Computed values

The reaction Si-N + HF → Si-F + H-N of one molecule with one Si-N bond in amorphous hydrogenated silicon carbonitride (a-SiCN:H) containing 21 at.% hydrogen (Si₄₆N₃₂C₂₆H₂₈ model) (one typical site, r(Si–N) = 1.79 Å, CN of attacked Si = 3 N + 1 C, CN of leaving N = 3 Si, θ(Si–N–Si) = 116°, 120° from the reacting bond) was studied in r2SCAN+rVV10 (remark: the glass is a bond-switching model; this glass's gap and easiest reactions may be those of defects; the attacked bond doesn't fully break), where its theoretical gap of the cell at Γ (in the product) equals 3.18 eV.
Within harmonic transition-state theory on rev-vdW-DF2, the reaction AlCpI* → Al(Cp)* + I* on Al-terminated γ-TiAl(110) (remark: this method missed its lab check on barriers) is found to have a log10 of the forward rate constant in s⁻¹ (200 °C) of 11.6, a log10 of the forward rate constant in s⁻¹ (300 °C) of 11.8, a log10 of the forward rate constant in s⁻¹ (400 °C) of 11.9 and a log10 of the backward rate constant in s⁻¹ (300 °C, per site at unit coverages) of 12.4.